Simulation summary

Compound & Space group & Case & Theory & Remark & Result & experiment \\
\hline
Ti$_{4}$Pt$_{3}$NiGe$_{4}$ & R3m & - & r²SCAN & - & calculated band gap 0.9 eV & - \\
KTlBa$_{2}$Br$_{6}$ & R3 & - & rev-vdW-DF2 & - & E$_{f}$ -2.1 eV atom⁻¹ & - \\
Sc2N & P63mc & +2.4% biaxial strain in the (11-20) plane & r²SCAN & - & strain along the (11$\bar{2}$0) plane normal -0.977 % & - \\
3R-WS2 & R3m & +1% uniaxial strain along [11-20] & r²SCAN0 & - & calculated band gap 2.3 eV & unstrained WS2 (3R, R3m): optical gap 2.07 eV \\
ordered Hg$_{0.2}$Zn$_{0.8}$S & I$\bar{4}$ & - & GGA-PBEsol & - & elastic constant C$_{13}$ 62.85 GPa; elastic constant C$_{33}$ 99.57 GPa; elastic constant C$_{44}$ 42.37 GPa; Poisson's ratio from the Hill-averaged bulk and shear moduli 0.323; longitudinal acoustic velocity (polycrystalline average) 4.745 km/s; transverse wave speed c$_{T}$ in a polycrystalline solid 2.427 km/s & - \\
Nb$_{2}$P$_{3}$ & P$\bar{6}$m2 & - & r²SCAN+SOC & - & E$_{f}$ -0.8 eV atom⁻¹ & - \\
B19 WIr & - & +1.6% biaxial strain in the (001) plane, other dimensions held & r²SCAN & - & ⟨d$_{NN}$⟩ 2.759 angstrom; minimum first-shell distance around W 2.759 angstrom; longest W–neighbour distance in the first coordination sphere 2.818 angstrom & - \\
FePdRhGe & F$\bar{4}$3m & - & MS-PBEl & - & E$_{f}$ -0.3 eV atom⁻¹ & - \\
In$_{3}$GaAl$_{2}$P$_{6}$ & Pmm2 & - & mBEEF & - & electron effective mass m* 0.18 m_e & - \\
Ba$_{2}$TaS$_{2}$Se$_{2}$ & I4/mmm & - & GGA-PBEsol & - & lowest ω$_{opt}$(Γ) (< 0 if imaginary) 61.00 cm^-1; phonon-limited in-plane resistivity ρ$_{ab}$ at room temperature 57.21 micro-ohm cm; c-axis electron-phonon resistivity at room temperature 88.98 micro-ohm cm; electron-phonon coupling strength λ 0.330; mean free path of electrons at room temperature 5.010 nm & - \\
Ca$_{4}$GeTe$_{5}$ & I4/mmm & - & r²SCAN+rVV10 & - & E$_{f}$ -1.5 eV atom⁻¹ & - \\
CdLaSn & P6$_{3}$/mmc & - & GGA-PBEsol & - & ρλ perpendicular to the c-axis 27.19 10⁻¹⁶ Ω m²; ρ$_{0λ}$ along c 13.16 10⁻¹⁶ Ω m²; Poisson's ratio from the Hill-averaged bulk and shear moduli 0.253; longitudinal acoustic velocity (polycrystalline average) 3.779 km/s; transverse wave speed c$_{T}$ in a polycrystalline solid 2.173 km/s; elastic Debye temperature θ$_{D}$ 240.5 K & - \\
L12 Ni$_{3}$Pd & - & - & GGA-PBEsol & - & elastic constant C$_{12}$ 176.5 GPa; elastic constant C$_{44}$ 130.8 GPa; highest spin moment of any atom 0.733 μ_B; Poisson's ratio from the Hill-averaged bulk and shear moduli 0.305; longitudinal acoustic velocity (polycrystalline average) 5.864 km/s; transverse wave speed c$_{T}$ in a polycrystalline solid 3.105 km/s & - \\
CdSe & Fm-3m & +1% biaxial strain in the (001) plane & r²SCAN+D3(BJ) & - & near-Fermi-level density of states (DOS, window half-width ≈ 0.2 eV) 0.168 states/eV per atom; average v$_{F}$ 3.127 10⁵ m/s; E$_{strain}$ 1.595 meV per atom; average in-plane stress (tensile positive) 1.331 GPa & - \\
BaCaAg2As2 & P-3m1 & -1% biaxial strain in the (11-20) plane & revPBE0+SOC & - & calculated E$_{g}$^dir 1.083 eV; E$_{strain}$ 1.596 meV per atom; average in-plane stress (tensile positive) -1.022 GPa & - \\
InAl$_{3}$N$_{2}$As$_{2}$ & P3m1 & - & vdW-DF2 & - & volume per atom 19 Å³ per atom & - \\
SrCa2Al & P4/mmm & - & LDA & - & calculated band gap 0.0 eV & - \\
IrSiSe & P2$_{1}$/c & - & GGA-PBEsol & - & electron effective mass m* 0.39 m_e & - \\
Zr$_{3}$MoIr$_{2}$ & Cmmm & - & PET-MAD-S 1.6 (machine-learned potential) & - & lowest ω$_{opt}$(Γ) (< 0 if imaginary) 84.11 cm^-1 & - \\
KO$_4$Pd$_2$Rb$_3$ & Cm, no. 8 & - & GGA-PBEsol & - & bulk modulus B$_{0}$ 59 GPa & - \\
Sb$_{6}$S$_{2}$Se$_{2}$Te$_{5}$ & C2/m & - & r²SCAN+D3(BJ) & - & a-axis length 21.42 angstrom; lattice parameter b 4.140 angstrom; unit-cell edge length c 10.49 angstrom; calculated density 5.858 g/cm^3; ⟨d$_{NN}$⟩ 2.849 angstrom; conventional unit-cell parameter β 104.2 degrees & - \\
Nb$_{5}$Cr & Cmmm & - & HSE06 & without LO-TO splitting & highest-frequency Γ mode without LO–TO splitting 259 cm^-1 & - \\
KAgCdSeS & P$\bar{1}$ & - & vdW-DF3-opt2 & doubtful: it includes the strain energy of another functional's geometry & E$_{f}$ -0.7 eV atom⁻¹ & - \\
Ba2CaSnSe3S & Pm & - & HSE06 & - & E$_{f}$ -1.8 eV atom⁻¹ & - \\
VZrCN & R$\bar{3}$m & on the lattice of VTiCN & HSE06 & - & near-Fermi-level density of states (DOS, window half-width ≈ 0.2 eV) 0.267 states/eV per atom & - \\
Sn2Ge9Si & P3m1 & - & optB86b-vdW & doubtful: it includes the strain energy of another functional's geometry & E$_{f}$ 0.1 eV atom⁻¹ & - \\
Ga$_{2}$Al$_{2}$Te$_{5}$Se & P1 & - & GGA-PBEsol & doubtful & static ε$_{r}$ 13 & - \\
MnGe & P213 & at 10 GPa & GGA-PBEsol & - & volume per atom 12 Å³ per atom & - \\
HfSi$_{2}$GeO$_{8}$ & Cmm2 & - & GGA-PBEsol & - & electron effective mass m* 0.43 m_e & - \\
Fe5Ga & Cmmm & - & GGA-PBEsol & - & calculated band gap 0.0 eV & - \\
Sr$_{2}$MgTeO$_{6}$ & C2/m & on the lattice of Sr2PdTeO6 & LC-ωPBE+SOC & - & calculated E$_{g}$^dir 9.426 eV & - \\
RbLi2As & Fm-3m & - & PET-MAD-S 1.6 (machine-learned potential) & - & lowest ω$_{opt}$(Γ) (< 0 if imaginary) 96.06 cm^-1 & - \\